DFT results

r2SCAN meta-GGA predicts that the (001) surface of HfGe (space group Cmcm, orthorhombic) has an E_vac − EF of 3.7 eV.

DFT-LDA gives ZrTaC2 (space group R-3m) a specific surface energy of the easiest face in its most favourable termination of 1.95 J m⁻² and a work function of the most stable termination of the lowest-energy surface of 3.76 eV.

r2SCAN meta-GGA gives Rh₆ZnIn₅ (space group Cmmm, orthorhombic) a shear modulus μ of 74 GPa and a tensile modulus of 194 GPa.

r2SCAN meta-GGA gives the (101) surface of tetragonal scheelite BiVO₄ (space group I4₁/a, tetragonal) a surface energy σ of 0.4 J m⁻².

r2SCAN meta-GGA predicts that the (111) surface of Ni₂Si (space group I4/mmm, tetragonal) (no spin) has an E_vac − EF of 4.9 eV. When Ni2Si (Pnma) is measured, the work function is 4.94 eV.

r2SCAN+rVV10 predicts that Ac₂InTe (space group R-3m, rhombohedral) has a net magnetic moment μ of 0.0 μ_B/atom.

r2SCAN meta-GGA gives Fe₃Ni (space group P4/mmm, tetragonal) a largest atom-resolved magnetic moment of 3.02 μ_B, a magnetic polarization J of 2.34 T, a magnitude of the spin polarisation of the Fermi-level density of states of 64 % and a lowest energy among non-FM spin configurations, referenced to FM of 53 meV per magnetic atom.

r2SCAN+rVV10 gives PF₅ (space group P6₃/mmc, hexagonal) a shear modulus μ of 8 GPa and a tensile modulus of 19 GPa.

r2SCAN meta-GGA predicts that Cr3Ge (space group Pm-3n) has a cell volume per atom of 13 Å3/atom.

r2SCAN+rVV10 predicts that the (20-1) surface of PbTi₂O₆ (space group C2/m, monoclinic) has a surface energy σ of 1.2 J m⁻².

band alignment (HSE06, as a correction to r2SCAN+rVV10) predicts that the (100) surface of Sr2FeSbO6 (space group C2/m) (remark: from the mean of two faces 2.2 eV apart; about 1.6 eV more on a face of like energy) has a VBO for holes coming from InP (HSE06, most stable face) of -0.08 eV.

HSE06 hybrid DFT predicts that TaV₂O₆ (space group P1, triclinic) (remark: the magnetic order is undecided) has a largest atom-resolved magnetic moment of 1.49 μ_B, a magnetic polarization J of 0.34 T and a lowest energy among non-FM spin configurations, referenced to FM of 0.0 meV per magnetic atom.